Simulation summary

According to r2SCAN meta-GGA, Ta_W (site 1 of 2) in Sr₃WO₆ (tristrontium tungstate) (R3̄) (1 in 4) (remark: doubtful) has a substitution energy E_sub of 0.0 eV.
At the HSE06 hybrid DFT level, Mg_Cu in CuHfSe₃Tl (Cmcm) (1 in 6) shows a substitution energy E_sub of -0.3 eV.
According to DFT (PBEsol), Au_Pt in PtZn₇ (Fm3̄m) (1 in 4) (remark: doubtful) has a substitution energy E_sub of 1.1 eV.
At the HSE06 hybrid DFT level, Se_Te in Cu₃TaTe₄ (copper tantalum telluride) (P4̄3m) (1 in 16) (remark: doubtful: it includes the strain energy of another functional's geometry) shows a substitution energy E_sub of -0.5 eV.
At the r²SCAN+rVV10 level, Ni_Pt in N₂O₂Pt (R3̄m) (1 in 7) shows a substitution energy E_sub of -0.6 eV.
According to MACE-MPA-0 (machine-learned potential), Li substituting for Ag (10-fold site) in SrAg8Ga4 (P-1) (1 in 16) has a substitution energy E_sub of -0.5 eV.
According to SCAN+rVV10, Bi substituting for Te (site 3 of 3) in Nb2W2Se5Te3 (P1) (1 in 6) (remark: doubtful: it includes the strain energy of another functional's geometry) has a substitution energy E_sub of 1.0 eV.
According to r²SCAN+rVV10, Ge_Pb (6-fold site) in Pb₃O₄ (lead tetroxide) (P4₂/mbc) (1 in 12) has a substitution energy E_sub of -2.2 eV.
At the r2SCAN meta-GGA level, Te_I (site 2 of 3) in Ge₃I₅La₆ (P1̄) (1 in 10) shows a substitution energy E_sub of 0.7 eV.
According to r²SCAN+SOC, Sn_Zr in HfNScZr₂ (P2/m) (1 in 12) (remark: doubtful: it includes the strain energy of another functional's geometry) has a substitution energy E_sub of 1.1 eV.
According to DFT-LDA, In_Sn (site 2 of 3) in HfS₈Sn₃ (Pm) (1 in 6) (remark: doubtful: it includes the strain energy of another functional's geometry) has a substitution energy E_sub of 0.4 eV.
According to HSE06 hybrid DFT, Se_Sb (site 2 of 2) in AsSb₃Sc₄ (Cmmm) (1 in 12) (remark: doubtful: it includes the strain energy of another functional's geometry) has a substitution energy E_sub of -1.6 eV.